Simulation summary

At the r2SCAN+rVV10, quasi-harmonic to first order level, α-GeTe (R3m) shows a thermal expansion along c at 300 K by r2SCAN of 8.1 10⁻⁶/K. In the lab, it shows a linear thermal expansion coefficient of 23 10⁻⁶/K (298 K).
At the r2SCAN+rVV10, quasi-harmonic to first order level, Ge3As2P (C2/m, monoclinic) shows a thermal expansion along c at 300 K by r2SCAN of 7.1 10⁻⁶/K.
At the r2SCAN+rVV10, quasi-harmonic to first order level, Ge3AsP2 (C2/m, monoclinic) shows a thermal expansion along c at 300 K by r2SCAN of 6.6 10⁻⁶/K.
According to r2SCAN+rVV10, quasi-harmonic to first order, zincblende aluminum antimonide has a thermal expansion along c at 300 K by r2SCAN of 4.3 10⁻⁶/K. In experiments on it, the linear thermal expansion coefficient is 4.88 10⁻⁶/K (zincblende).
According to r2SCAN, quasi-harmonic to first order, MgHgSi2As4 (I-4) has a thermal expansion along c at 300 K by r2SCAN of 0.1 10⁻⁶/K.
According to r2SCAN, quasi-harmonic to first order, LiTaTeO6 (R3, rhombohedral) has a thermal expansion along c at 300 K by r2SCAN of 0.7 10⁻⁶/K.
At the r2SCAN, quasi-harmonic to first order level, lithium lutetium fluoride (I41/a, tetragonal) shows a thermal expansion along c at 300 K by r2SCAN of 10.8 10⁻⁶/K. In the lab, it shows a linear thermal expansion coefficient of 10.8 10⁻⁶/K (along c, 300 K).
At the r2SCAN+rVV10, quasi-harmonic to first order level, ScInTe3 (R3m, rhombohedral) shows a thermal expansion along c at 300 K by r2SCAN of 12.2 10⁻⁶/K.